Simulation summary

| crystal | case | theory | remark | Φ (with adsorbate) [eV] |
|---|---|---|---|---|
| Ru(0001)-(2×2) with 0.25 ML of O in hcp sites | adsorbed atomic Cl, coverage 0.99 per nm² | r2SCAN on r2SCAN+rVV10 geometries | - | 5.16 |
| Ir(111) surface with a 1/4 ML (2×2) oxygen overlayer in fcc hollow sites | intact adsorbed AlMe2(OiPr), coverage 0.98 per nm² | r2SCAN on r2SCAN+rVV10 geometries | at best metastable, as a reacted form is lower | 5.31 |